## CaO$_{11}$V$_4$ (Cmcm)
r²SCAN results
density: 2.83 g/cm³
energy above competing phases: 23 meV/atom
cohesive energy: 5.90 eV/atom

## GeHfIr$_4$Sb$_3$Ti$_3$ (P$\bar{4}$2m)
r²SCAN results
computed band gap: 0.00 eV

## zinc-blende cadmium(II) selenide (F$\bar{4}$3m), temperature: 300
Boltzmann equation in r²SCAN+rVV10 results
mean lattice thermal conductivity at 300 K by the Boltzmann equation in r2SCAN: 7.12 W/(m K)
lattice thermal conductivity in its worst direction at 300 K by the Boltzmann equation in r2SCAN: 7.12 W/(m K)
ratio of the best direction's lattice thermal conductivity to the worst's at 300 K by the Boltzmann equation in r2SCAN: 1.00
mean width of the phonons, as a share of their frequency, in r2SCAN with dispersion forces at 300 K: 2.6 %
share of the lattice thermal conductivity that is tunnelling between modes at 300 K by the Boltzmann equation in r2SCAN: 1.74 %
observed: CdSe (P63mc): thermal conductivity = 0.063 W/(cm K) (300 K)

## Li2MgTaNb3O8 (R-3m)
HSE results
computed band gap: 2.26 eV

## Ca$_2$CdO$_{12}$Ti$_4$Zn (Pmmn)
r²SCANh results
formation energy: -3.03 eV per atom

## C$_{10}$H$_2$F$_3$ (Amm2)
r²SCAN results
least plasma energy over polarisations: 0.55 eV
ratio of the second-greatest to the greatest of the three principal plasma energies: 0.96
share of sunlight that a flat surface absorbs: 67 %
transmittance of daylight through a film 10 nm thick: 91 %
plasmonic quality −ε1/ε2 at 633 nm: 0.13
reflectance at 633 nm: 27 %

## AsCuGeS (R3m)
HSE results
static dielectric constant: 12.7

## ordered Ge$_{0.25}$Si$_{0.75}$C (Pmn2$_1$)
r²SCAN results
bulk modulus: 218 GPa

## Li$_2$MoO$_6$Sn (R3)
r²SCAN+U results
volume: 10.3 Å³ per atom

## GeTe$_2$Zn (I$\bar{4}$2d)
r²SCANh results
volume: 33.1 Å³ per atom

## BeCu$_2$S$_4$Si (I$\bar{4}$)
HSE results
formation energy: -0.76 eV per atom

## K20NaGe5O4 (F-43m)
r²SCAN results
computed band gap: 0.00 eV

## CuScTe$_2$ (I$\bar{4}$2d)
HSE06+D3 results
volume: 29.1 Å³ per atom

## NO$_2$Ti$_2$ (C2/m)
r²SCAN results
density: 4.44 g/cm³
energy above competing phases: 29 meV/atom
cohesive energy: 6.71 eV/atom
states at Fermi level: 0.28 per eV per atom

## boron fluoride oxide (BOF) (Pnma)
r²SCAN results
net magnetic moment: 0.00 μB per atom

## MgO$_3$Zn$_2$ (Immm), (130) slab
r²SCAN results
surface energy: 0.92 J/m²

## BrLu$_3$O$_4$ (Cmcm), temperature: 300, mass of: Lu, mass: 88.9
Boltzmann equation in r²SCAN, with Lu's mass set to 88.9 results
share of the lattice thermal conductivity that is tunnelling between modes at 300 K by the Boltzmann equation in r2SCAN, with one element's mass changed: 4.10 %
share of the heat-carrying phonons' scattering that is by four-phonon collisions at 300 K by the Boltzmann equation in r2SCAN, with one element's mass changed: 8.5 %
free path beyond which half of the heat is carried at 300 K by the Boltzmann equation in r2SCAN, with one element's mass changed: 14.2 nm
lattice thermal conductivity along a at 300 K by the Boltzmann equation in r2SCAN, with one element's mass changed: 8.49 W/(m K)
lattice thermal conductivity along b at 300 K by the Boltzmann equation in r2SCAN, with one element's mass changed: 4.81 W/(m K)
lattice thermal conductivity along c at 300 K by the Boltzmann equation in r2SCAN, with one element's mass changed: 7.47 W/(m K)

## Cd$_2$Hg (P6$_3$/mmc)
r²SCAN+rVV10 results
plasma frequency along a: 6.97 eV
plasma frequency along b: 6.97 eV
plasma frequency along c: 8.02 eV
highest plasma frequency of any direction: 8.02 eV

## CuO$_7$Pt$_2$Sn (P$\bar{1}$)
r²SCAN+U results
bulk modulus: 177 GPa

## KAl11O17 (P63/mmc)
r²SCAN results
density: 3.27 g/cm³
energy above competing phases: -10 meV/atom
cohesive energy: 6.31 eV/atom
observed: density = 3.3 g/cm³ (β-alumina)

## C$_6$MoNb$_2$Zr$_3$ (R3m)
r²SCAN results
density: 7.32 g/cm³
energy above competing phases: 21 meV/atom
cohesive energy: 7.50 eV/atom
states at Fermi level: 0.32 per eV per atom

## NdAg3As (P4/nmm)
r²SCAN results
density: 8.62 g/cm³
energy above competing phases: 174 meV/atom
states at Fermi level: 0.48 per eV per atom

## PtB5P7O26 (P2), (171) surface
r²SCAN results
remark: may be polar
surface energy: 0.93 J/m²

## AsCdIn$_3$Se$_4$ (P1)
HSE results
least vertical distance from the electrons' band to the next, near its edge, in HSE06, up to 5 eV: 2.68 eV